First-principles data

Q: What does r²SCAN + spin-orbit coupling give for electron transport in ABW-type LiZnPO4·H2O?
A: The 300 K Seebeck coefficient when doped to 1e+18 carriers per cubic centimeter is -412 μV K⁻¹, the 300 K Seebeck coefficient when doped to 1e+19 carriers per cubic centimeter is -221 μV K⁻¹ and the 300 K Seebeck coefficient when doped to 1e+20 carriers per cubic centimeter is -72 μV K⁻¹.

Q: What does r²SCAN + spin-orbit coupling give for hole transport in Hf1 O1 S1 (No. 198)?
A: The 300 K Seebeck coefficient when doped to 1e+18 carriers per cubic centimeter is 548 μV K⁻¹, the 300 K Seebeck coefficient when doped to 1e+19 carriers per cubic centimeter is 352 μV K⁻¹, the 300 K Seebeck coefficient when doped to 1e+20 carriers per cubic centimeter is 168 μV K⁻¹ and the 300 K Seebeck coefficient when doped to 1e+21 carriers per cubic centimeter is 59 μV K⁻¹.

Q: What does r²SCAN + spin-orbit coupling give for hole transport in rubidium calcium tantalum oxide RbCa2Ta3O10 (No. 123)?
A: The 300 K Seebeck coefficient when doped to 1e+18 carriers per cubic centimeter is 752 μV K⁻¹, the 300 K Seebeck coefficient when doped to 1e+19 carriers per cubic centimeter is 554 μV K⁻¹, the 300 K Seebeck coefficient when doped to 1e+20 carriers per cubic centimeter is 356 μV K⁻¹ and the 300 K Seebeck coefficient when doped to 1e+21 carriers per cubic centimeter is 154 μV K⁻¹.

Q: What does HSE06 + spin-orbit coupling give for electron transport in Cs1 H6 Li2 N3 (No. 63)?
A: The 300 K Seebeck coefficient when doped to 1e+18 carriers per cubic centimeter is -398 μV K⁻¹, the 300 K Seebeck coefficient when doped to 1e+19 carriers per cubic centimeter is -208 μV K⁻¹ and the 300 K Seebeck coefficient when doped to 1e+20 carriers per cubic centimeter is -67 μV K⁻¹.

Task: estimate the r²SCAN + spin-orbit coupling result for hole transport in Ag2 Ga1 In1 Se2 Te2 (No. 5) (remark: The undoped crystal's own electrons and holes change the coefficient by 10 μV/K or more up to 10¹⁸ per cm³ at 600 K and up to 10¹⁹ at 900 K, and the second set's often at heavier doping and lower temperature too. Those values, of which some even have their sign reversed, hang on the gap, and on giving electrons and holes the same relaxation time. r2SCAN usually makes a gap too narrow. HSE06 gives these bands a gap of 0.99 eV).
Answer: 300 K Seebeck coefficient when doped to 1e+18 carriers per cubic centimeter 456 μV K⁻¹, 300 K Seebeck coefficient when doped to 1e+19 carriers per cubic centimeter 274 μV K⁻¹, 300 K Seebeck coefficient when doped to 1e+20 carriers per cubic centimeter 130 μV K⁻¹ and 300 K Seebeck coefficient when doped to 1e+21 carriers per cubic centimeter 43 μV K⁻¹

Task: estimate the r²SCAN + spin-orbit coupling result for electron transport in bismuth indium gallium sulfide BiIn2GaS6 (No. 11).
Answer: 300 K Seebeck coefficient when doped to 1e+18 carriers per cubic centimeter -513 μV K⁻¹, 300 K Seebeck coefficient when doped to 1e+19 carriers per cubic centimeter -317 μV K⁻¹, 300 K Seebeck coefficient when doped to 1e+20 carriers per cubic centimeter -138 μV K⁻¹ and 300 K Seebeck coefficient when doped to 1e+21 carriers per cubic centimeter -46 μV K⁻¹

Task: estimate the HSE06 + spin-orbit coupling result for electrons in Cd2(SO4)(OH)2 (C2/c).
Answer: 300 K Seebeck coefficient when doped to 1e+18 carriers per cubic centimeter -385 μV K⁻¹, 300 K Seebeck coefficient when doped to 1e+19 carriers per cubic centimeter -196 μV K⁻¹ and 300 K Seebeck coefficient when doped to 1e+20 carriers per cubic centimeter -60 μV K⁻¹

Task: estimate the HSE06 + spin-orbit coupling result for electron transport in lutetium tantalum oxide LuTa3O9 (No. 11).
Answer: 300 K Seebeck coefficient when doped to 1e+18 carriers per cubic centimeter -586 μV K⁻¹, 300 K Seebeck coefficient when doped to 1e+19 carriers per cubic centimeter -390 μV K⁻¹, 300 K Seebeck coefficient when doped to 1e+20 carriers per cubic centimeter -208 μV K⁻¹ and 300 K Seebeck coefficient when doped to 1e+21 carriers per cubic centimeter -68 μV K⁻¹

Task: estimate the r²SCAN + spin-orbit coupling result for holes in BiCd2O2(AsO4) (Cmc21) (remark: The holes are so heavy that they may hop rather than move in bands, which the calculation assumes).
Answer: 300 K Seebeck coefficient when doped to 1e+18 carriers per cubic centimeter 772 μV K⁻¹, 300 K Seebeck coefficient when doped to 1e+19 carriers per cubic centimeter 574 μV K⁻¹, 300 K Seebeck coefficient when doped to 1e+20 carriers per cubic centimeter 377 μV K⁻¹ and 300 K Seebeck coefficient when doped to 1e+21 carriers per cubic centimeter 191 μV K⁻¹

Task: estimate the HSE06 + spin-orbit coupling result for electron transport in barium yttrium oxide Ba3Y4O9 (No. 155).
Answer: 300 K Seebeck coefficient when doped to 1e+18 carriers per cubic centimeter -436 μV K⁻¹, 300 K Seebeck coefficient when doped to 1e+19 carriers per cubic centimeter -245 μV K⁻¹, 300 K Seebeck coefficient when doped to 1e+20 carriers per cubic centimeter -105 μV K⁻¹ and 300 K Seebeck coefficient when doped to 1e+21 carriers per cubic centimeter -75 μV K⁻¹

Task: estimate the r²SCAN + spin-orbit coupling result for electrons in Tl4V2O7 (P-3m1).
Answer: 300 K Seebeck coefficient when doped to 1e+18 carriers per cubic centimeter -558 μV K⁻¹, 300 K Seebeck coefficient when doped to 1e+19 carriers per cubic centimeter -360 μV K⁻¹, 300 K Seebeck coefficient when doped to 1e+20 carriers per cubic centimeter -167 μV K⁻¹ and 300 K Seebeck coefficient when doped to 1e+21 carriers per cubic centimeter -37 μV K⁻¹

Task: estimate the HSE06 + spin-orbit coupling result for electrons in Ba(N3)2 (P21/m).
Answer: 300 K Seebeck coefficient when doped to 1e+18 carriers per cubic centimeter -547 μV K⁻¹, 300 K Seebeck coefficient when doped to 1e+19 carriers per cubic centimeter -350 μV K⁻¹, 300 K Seebeck coefficient when doped to 1e+20 carriers per cubic centimeter -164 μV K⁻¹ and 300 K Seebeck coefficient when doped to 1e+21 carriers per cubic centimeter -31 μV K⁻¹

Q: What does r²SCAN + spin-orbit coupling give for holes in K3AlO3 (C2/m) (remark: The holes are so heavy that they may hop rather than move in bands, which the calculation assumes)?
A: The 300 K Seebeck coefficient when doped to 1e+18 carriers per cubic centimeter is 786 μV K⁻¹, the 300 K Seebeck coefficient when doped to 1e+19 carriers per cubic centimeter is 588 μV K⁻¹, the 300 K Seebeck coefficient when doped to 1e+20 carriers per cubic centimeter is 390 μV K⁻¹ and the 300 K Seebeck coefficient when doped to 1e+21 carriers per cubic centimeter is 195 μV K⁻¹.

Task: estimate the r²SCAN + spin-orbit coupling result for hole transport in Se4 Te3 Y4 (No. 12).
Answer: 300 K Seebeck coefficient when doped to 1e+18 carriers per cubic centimeter 588 μV K⁻¹, 300 K Seebeck coefficient when doped to 1e+19 carriers per cubic centimeter 392 μV K⁻¹, 300 K Seebeck coefficient when doped to 1e+20 carriers per cubic centimeter 211 μV K⁻¹ and 300 K Seebeck coefficient when doped to 1e+21 carriers per cubic centimeter 79 μV K⁻¹

Task: estimate the r²SCAN + spin-orbit coupling result for electron transport in Ba1 Ge2 O5 (No. 64).
Answer: 300 K Seebeck coefficient when doped to 1e+18 carriers per cubic centimeter -350 μV K⁻¹, 300 K Seebeck coefficient when doped to 1e+19 carriers per cubic centimeter -166 μV K⁻¹ and 300 K Seebeck coefficient when doped to 1e+20 carriers per cubic centimeter -51 μV K⁻¹

Task: estimate the HSE06 + spin-orbit coupling result for electron transport in strontium zinc phosphide Sr3Zn2P4 (No. 12).
Answer: 300 K Seebeck coefficient when doped to 1e+18 carriers per cubic centimeter -472 μV K⁻¹, 300 K Seebeck coefficient when doped to 1e+19 carriers per cubic centimeter -296 μV K⁻¹, 300 K Seebeck coefficient when doped to 1e+20 carriers per cubic centimeter -111 μV K⁻¹ and 300 K Seebeck coefficient when doped to 1e+21 carriers per cubic centimeter -14 μV K⁻¹

Task: estimate the r²SCAN + spin-orbit coupling result for electron transport in Ag2 Cd1 Se4 Si1 (No. 121) (remark: The undoped crystal's own electrons and holes change the coefficient by 10 μV/K or more up to 10¹⁸ per cm³ at 900 K, and the second set's often at heavier doping and lower temperature too. Those values hang on the gap, and on giving electrons and holes the same relaxation time. r2SCAN usually makes a gap too narrow. HSE06 gives these bands a gap of 1.40 eV).
Answer: 300 K Seebeck coefficient when doped to 1e+18 carriers per cubic centimeter -233 μV K⁻¹, 300 K Seebeck coefficient when doped to 1e+19 carriers per cubic centimeter -83 μV K⁻¹ and 300 K Seebeck coefficient when doped to 1e+20 carriers per cubic centimeter -24 μV K⁻¹

Q: What does r²SCAN + spin-orbit coupling give for electron transport in sodium palladium carbide Na2PdC2 (No. 164) (remark: The undoped crystal's own electrons and holes change the coefficient by 10 μV/K or more up to 10¹⁸ per cm³ at 900 K, and the second set's often at heavier doping and lower temperature too. Those values hang on the gap, and on giving electrons and holes the same relaxation time. r2SCAN usually makes a gap too narrow. HSE06 gives these bands a gap of 1.49 eV)?
A: The 300 K Seebeck coefficient when doped to 1e+18 carriers per cubic centimeter is -429 μV K⁻¹, the 300 K Seebeck coefficient when doped to 1e+19 carriers per cubic centimeter is -237 μV K⁻¹, the 300 K Seebeck coefficient when doped to 1e+20 carriers per cubic centimeter is -83 μV K⁻¹ and the 300 K Seebeck coefficient when doped to 1e+21 carriers per cubic centimeter is -22 μV K⁻¹.

Q: What does HSE06 give for hole transport in dysprosium iridium silicide DyIrSi3 (No. 107)?
A: The 300 K Seebeck coefficient when doped to 1e+18 carriers per cubic centimeter is 2 μV K⁻¹, the 300 K Seebeck coefficient when doped to 1e+19 carriers per cubic centimeter is 2 μV K⁻¹, the 300 K Seebeck coefficient when doped to 1e+20 carriers per cubic centimeter is 2 μV K⁻¹ and the 300 K Seebeck coefficient when doped to 1e+21 carriers per cubic centimeter is 2 μV K⁻¹.

Task: estimate the r²SCAN + spin-orbit coupling result for hole transport in NaTl-type NaIn (remark: The undoped crystal's own electrons and holes change the coefficient by 10 μV/K or more up to 10²¹ per cm³ at 300 K, up to 10²¹ at 600 K and up to 10²¹ at 900 K, and the second set's often at heavier doping and lower temperature too. Those values, of which some even have their sign reversed, hang on the overlap, and on giving electrons and holes the same relaxation time. r2SCAN can close a real gap. HSE06 gives these bands no gap).
Answer: 300 K Seebeck coefficient when doped to 1e+18 carriers per cubic centimeter -13 μV K⁻¹, 300 K Seebeck coefficient when doped to 1e+19 carriers per cubic centimeter -13 μV K⁻¹, 300 K Seebeck coefficient when doped to 1e+20 carriers per cubic centimeter -12 μV K⁻¹ and 300 K Seebeck coefficient when doped to 1e+21 carriers per cubic centimeter 7 μV K⁻¹

Q: What does r²SCAN + spin-orbit coupling give for hole transport in barium lanthanum tantalum oxide Ba2LaTaO6 (No. 12)?
A: The 300 K Seebeck coefficient when doped to 1e+18 carriers per cubic centimeter is 757 μV K⁻¹, the 300 K Seebeck coefficient when doped to 1e+19 carriers per cubic centimeter is 559 μV K⁻¹, the 300 K Seebeck coefficient when doped to 1e+20 carriers per cubic centimeter is 361 μV K⁻¹ and the 300 K Seebeck coefficient when doped to 1e+21 carriers per cubic centimeter is 171 μV K⁻¹.

Q: What does r²SCAN + spin-orbit coupling give for hole transport in zinc tantalum oxide ZnTaO3 (No. 2)?
A: The 300 K Seebeck coefficient when doped to 1e+18 carriers per cubic centimeter is 585 μV K⁻¹, the 300 K Seebeck coefficient when doped to 1e+19 carriers per cubic centimeter is 387 μV K⁻¹, the 300 K Seebeck coefficient when doped to 1e+20 carriers per cubic centimeter is 194 μV K⁻¹ and the 300 K Seebeck coefficient when doped to 1e+21 carriers per cubic centimeter is 50 μV K⁻¹.

Q: What does r²SCAN + spin-orbit coupling give for holes in ZrS2 (P63mc) (remark: The undoped crystal's own electrons and holes change the coefficient by 10 μV/K or more up to 10¹⁸ per cm³ at 900 K, and the second set's often at heavier doping and lower temperature too. Those values hang on the gap, and on giving electrons and holes the same relaxation time. r2SCAN usually makes a gap too narrow. HSE06 gives these bands a gap of 1.77 eV)?
A: The 300 K Seebeck coefficient when doped to 1e+18 carriers per cubic centimeter is 594 μV K⁻¹, the 300 K Seebeck coefficient when doped to 1e+19 carriers per cubic centimeter is 395 μV K⁻¹, the 300 K Seebeck coefficient when doped to 1e+20 carriers per cubic centimeter is 197 μV K⁻¹ and the 300 K Seebeck coefficient when doped to 1e+21 carriers per cubic centimeter is 53 μV K⁻¹.

Q: What does HSE06 + spin-orbit coupling give for hole transport in Na1 P1 Pd1 S4 (No. 140)?
A: The 300 K Seebeck coefficient when doped to 1e+18 carriers per cubic centimeter is 535 μV K⁻¹, the 300 K Seebeck coefficient when doped to 1e+19 carriers per cubic centimeter is 338 μV K⁻¹, the 300 K Seebeck coefficient when doped to 1e+20 carriers per cubic centimeter is 158 μV K⁻¹ and the 300 K Seebeck coefficient when doped to 1e+21 carriers per cubic centimeter is 50 μV K⁻¹.

Task: estimate the HSE06 + spin-orbit coupling result for hole transport in B2 Ir5 Sc2 Si1 (No. 127).
Answer: 300 K Seebeck coefficient when doped to 1e+18 carriers per cubic centimeter -15 μV K⁻¹, 300 K Seebeck coefficient when doped to 1e+19 carriers per cubic centimeter -15 μV K⁻¹, 300 K Seebeck coefficient when doped to 1e+20 carriers per cubic centimeter -15 μV K⁻¹ and 300 K Seebeck coefficient when doped to 1e+21 carriers per cubic centimeter -21 μV K⁻¹

Q: What does HSE06 + spin-orbit coupling give for holes in Ag2HgGeTe4 (I-4)?
A: The 300 K Seebeck coefficient when doped to 1e+18 carriers per cubic centimeter is 432 μV K⁻¹, the 300 K Seebeck coefficient when doped to 1e+19 carriers per cubic centimeter is 241 μV K⁻¹, the 300 K Seebeck coefficient when doped to 1e+20 carriers per cubic centimeter is 94 μV K⁻¹ and the 300 K Seebeck coefficient when doped to 1e+21 carriers per cubic centimeter is 29 μV K⁻¹.

Q: What does HSE06 + spin-orbit coupling give for electrons in 4H-SnS2 (P63mc)?
A: The 300 K Seebeck coefficient when doped to 1e+18 carriers per cubic centimeter is -487 μV K⁻¹, the 300 K Seebeck coefficient when doped to 1e+19 carriers per cubic centimeter is -292 μV K⁻¹, the 300 K Seebeck coefficient when doped to 1e+20 carriers per cubic centimeter is -120 μV K⁻¹ and the 300 K Seebeck coefficient when doped to 1e+21 carriers per cubic centimeter is -36 μV K⁻¹.

Task: estimate the r²SCAN + spin-orbit coupling result for hole transport in Ag1 Hg1 Sb1 Se2 (No. 11) (remark: The undoped crystal's own electrons and holes change the coefficient by 10 μV/K or more up to 10¹⁸ per cm³ at 300 K, up to 10¹⁹ at 600 K and up to 10²⁰ at 900 K, and the second set's often at heavier doping and lower temperature too. Those values, of which some even have their sign reversed, hang on the gap, and on giving electrons and holes the same relaxation time. r2SCAN usually makes a gap too narrow. HSE06 gives these bands a gap of 0.33 eV).
Answer: 300 K Seebeck coefficient when doped to 1e+18 carriers per cubic centimeter 337 μV K⁻¹, 300 K Seebeck coefficient when doped to 1e+19 carriers per cubic centimeter 195 μV K⁻¹, 300 K Seebeck coefficient when doped to 1e+20 carriers per cubic centimeter 103 μV K⁻¹ and 300 K Seebeck coefficient when doped to 1e+21 carriers per cubic centimeter 51 μV K⁻¹

Task: estimate the HSE06 + spin-orbit coupling result for hole transport in O12 Sc6 Te1 (No. 148).
Answer: 300 K Seebeck coefficient when doped to 1e+18 carriers per cubic centimeter 732 μV K⁻¹, 300 K Seebeck coefficient when doped to 1e+19 carriers per cubic centimeter 534 μV K⁻¹, 300 K Seebeck coefficient when doped to 1e+20 carriers per cubic centimeter 342 μV K⁻¹ and 300 K Seebeck coefficient when doped to 1e+21 carriers per cubic centimeter 178 μV K⁻¹

Task: estimate the r²SCAN + spin-orbit coupling result for electron transport in zinc beryllium telluride ZnBeTe2 (No. 115).
Answer: 300 K Seebeck coefficient when doped to 1e+18 carriers per cubic centimeter -348 μV K⁻¹, 300 K Seebeck coefficient when doped to 1e+19 carriers per cubic centimeter -164 μV K⁻¹, 300 K Seebeck coefficient when doped to 1e+20 carriers per cubic centimeter -56 μV K⁻¹ and 300 K Seebeck coefficient when doped to 1e+21 carriers per cubic centimeter -48 μV K⁻¹

Q: What does HSE06 + spin-orbit coupling give for electron transport in silver zinc gallium sulfide AgZn3GaS5 (No. 1)?
A: The 300 K Seebeck coefficient when doped to 1e+18 carriers per cubic centimeter is -291 μV K⁻¹, the 300 K Seebeck coefficient when doped to 1e+19 carriers per cubic centimeter is -119 μV K⁻¹ and the 300 K Seebeck coefficient when doped to 1e+20 carriers per cubic centimeter is -31 μV K⁻¹.

Task: estimate the HSE06 + spin-orbit coupling result for electron transport in bismuth magnesium vanadium oxide BiMgVO5 (No. 14).
Answer: 300 K Seebeck coefficient when doped to 1e+18 carriers per cubic centimeter -724 μV K⁻¹, 300 K Seebeck coefficient when doped to 1e+19 carriers per cubic centimeter -526 μV K⁻¹, 300 K Seebeck coefficient when doped to 1e+20 carriers per cubic centimeter -328 μV K⁻¹ and 300 K Seebeck coefficient when doped to 1e+21 carriers per cubic centimeter -130 μV K⁻¹